* wurtzite AlN in which Mg replaces 8.33% of the cations and O replaces 8.33% of the anions, single-domain, fully relaxed Al₄₄Mg₄N₄₄O₄ supercell, one special quasi-random structure: PBEsol (remark: not checked against measurements) elastic constant C11 352 GPa, elastic constant C12 132 GPa, elastic constant C13 107 GPa, elastic constant C33 319 GPa, elastic constant C44 104 GPa
* orthorhombic (oIII, Pca2_1) Hf₀.₅Zr₀.₅O₂ with 4.69% of its oxygen sites left vacant without charge compensation, no applied stress, random alloy modelled by one Hf₁₆Zr₁₆O₆₁ SQS, single-domain, axis convention: 1 the longest axis, 3 parallel to P on the fluorite-referenced branch: HSE06 (remark: not checked against measurements) elastic constant C11 364 GPa, elastic constant C22 390 GPa, elastic constant C33 358 GPa, elastic constant C23 122 GPa, elastic constant C13 105 GPa, elastic constant C12 144 GPa
* Li-B co-doped wurtzite ZnO with 8.33% Li and 8.33% B on the cation sites, single-domain, fully relaxed Zn₄₀Li₄B₄O₄₈ supercell, one special quasi-random structure: PBEsol (remark: not checked against measurements) elastic constant C11 162 GPa, elastic constant C12 90 GPa, elastic constant C13 84 GPa, elastic constant C33 186 GPa, elastic constant C44 35 GPa
* Be-Ti co-doped wurtzite AlN with 25% Be and 25% Ti on the cation sites, single-domain, fully relaxed Al₂₄Be₁₂Ti₁₂N₄₈ supercell, one special quasi-random structure: r2SCAN+rVV10 (remark: not checked against measurements; linear only in small strains) elastic constant C11 321 GPa, elastic constant C12 144 GPa, elastic constant C13 126 GPa, elastic constant C33 211 GPa, elastic constant C44 114 GPa
* Ca-Hf co-doped wurtzite AlN with 16.7% Ca and 16.7% Hf on the cation sites, (0001) monodomain film, in-plane biaxial strain 0%, a single quasi-random Al₃₂Ca₈Hf₈N₄₈ configuration: PBEsol (remark: not checked against measurements) elastic constant C11 259 GPa, elastic constant C12 129 GPa, elastic constant C13 114 GPa, elastic constant C33 205 GPa, elastic constant C44 77 GPa
* Co-substituted polar orthorhombic HfO₂ with Co on 3.12% of cation sites and 1.56% of the O sites vacant to compensate it, no applied stress, random alloy modelled by one Hf₃₁CoO₆₃ SQS, single-domain, axis convention: 1 the longest axis, 3 parallel to P on the fluorite-referenced branch: LDA (remark: not checked against measurements; the gap is narrow, which makes responses unsure) elastic constant C11 403 GPa, elastic constant C22 397 GPa, elastic constant C33 394 GPa, elastic constant C23 134 GPa, elastic constant C13 130 GPa, elastic constant C12 160 GPa
* wurtzite AlN with Ga on 16.7% of the cation sites and Gd on 16.7% of the cation sites, stress-free, one quasi-random Al32Ga8Gd8N48 cell, single domain: HSE06 (remark: not checked against measurements) elastic constant C11 302 GPa, elastic constant C12 134 GPa, elastic constant C13 113 GPa, elastic constant C33 300 GPa, elastic constant C44 88 GPa
* Hf₀.₅Zr₀.₅O₂ in the polar orthorhombic Pca2_1 structure with La replacing 12.5% and Si replacing 6.25% of the cations, charge-balanced by vacancies on 3.12% of the O sites, no applied stress, random alloy modelled by one Hf₁₃Zr₁₃La₄Si₂O₆₂ SQS, single-domain, axis convention: 1 the longest axis, 3 parallel to P on the fluorite-referenced branch: r2SCAN+rVV10 (remark: not checked against measurements) elastic constant C11 293 GPa, elastic constant C22 294 GPa, elastic constant C33 316 GPa, elastic constant C23 106 GPa, elastic constant C13 110 GPa, elastic constant C12 118 GPa